DFT results

Within GGA-PBEsol, the (001) surface of CoNiSi2 in P21 (4.4 Å film) is found to have an average nearest-neighbour interatomic distance of 2.265 Å, a separation of the film's two opposite outermost atomic planes of 2.804 Å and a shortest interatomic distance d$_{min}$ of 2.246 Å.

A neutral indium monovacancy in FeIn$_{2}$MnO$_{6}$ in P$\bar{6}$m2 (periodic cell with 30 atoms) was studied in GGA-PBEsol, where its D(E) averaged from about 0.4 eV below to about 0.4 eV above E$_{F}$ equals 0.257 states/eV per atom, its spin polarization P close to the Fermi level equals -4.00 %, its total spin moment m$_{s}$ of the cell equals 21.18 μ_B and its maximum atom-resolved spin moment equals 3.278 μ_B.